DFT results

Na2MnP2O7 (space group P-1) by r2SCAN+U → elastic stiffness constant C45 4.4 GPa, elastic stiffness constant C46 -1.7 GPa, elastic stiffness constant C56 9.0 GPa
K3AlTe3 (space group P21/c) by r2SCAN+rVV10 → elastic stiffness constant C44 5.1 GPa, elastic stiffness constant C55 9.8 GPa, elastic stiffness constant C66 3.0 GPa, elastic stiffness constant C15 2.6 GPa, elastic stiffness constant C25 -3.4 GPa, elastic stiffness constant C35 2.3 GPa
C7H3KN2O6 (space group C2/c) by r2SCAN+rVV10 → elastic stiffness constant C46 -2.9 GPa
Ti(PO4)F (space group C2/c) by r²SCAN → elastic stiffness constant C44 30.8 GPa, elastic stiffness constant C55 110 GPa, elastic stiffness constant C66 68.8 GPa, elastic stiffness constant C15 -70.5 GPa, elastic stiffness constant C25 0.1 GPa, elastic stiffness constant C35 8.8 GPa
Y2BC (space group C2/m) by r2SCAN+rVV10 → elastic stiffness constant C44 45.9 GPa, elastic stiffness constant C55 43.1 GPa, elastic stiffness constant C66 24.4 GPa, elastic stiffness constant C15 -3.1 GPa, elastic stiffness constant C25 2.0 GPa, elastic stiffness constant C35 2.7 GPa
C3H11NO7P2Zn (space group P-1) by r2SCAN+rVV10 → elastic stiffness constant C45 2.3 GPa, elastic stiffness constant C46 -2.7 GPa, elastic stiffness constant C56 -0.2 GPa
Sr2MgN2 (space group Ibam) by r²SCAN (remark: elastically unstable) → elastic stiffness constant C44 -12.2 GPa, elastic stiffness constant C55 -2.4 GPa, elastic stiffness constant C66 53.4 GPa
Ru3Sn7 (space group Im-3m) by r²SCAN → elastic stiffness constant C11 203 GPa, elastic stiffness constant C12 78.8 GPa, elastic stiffness constant C44 22.2 GPa